Computed values

GaBP2 [R3m] | PBE (remark: without LO-TO splitting) | highest phonon wavenumber at q = 0 (without LO–TO splitting) 711 cm⁻¹
LuRh3Ni3P4 [P-6m2] | PBE | E_form -0.75 eV atom⁻¹
trigonal Hf2NbO6 [No. 164] | PBEsol | volume per atom 10.5 Å³/atom
trigonal InGa3N3As [No. 156] | PBE | lattice constant a 3.496 Å | lattice constant c 11.72 Å | theoretical density 5.901 g/cc | average nearest-neighbor distance ⟨dNN⟩ 2.069 Å
MoTe2, sheet, +6% biaxial strain in its plane | PBE | strain-induced change in total energy 74.64 meV per atom | average in-plane stress (tensile positive) 4.887 N/m
monoclinic Ti2NbVN4 [No. 12] | PBEsol | E_form -1.58 eV atom⁻¹
β-yttrium disilicate [No. 12] | GW (G0W0 from PBEsol) | computed minimum direct energy gap 6.899 eV
monoclinic SnSiO4 [No. 4], +1% biaxial strain in the (001) plane | PBE | electron effective mass m* 0.63 mₑ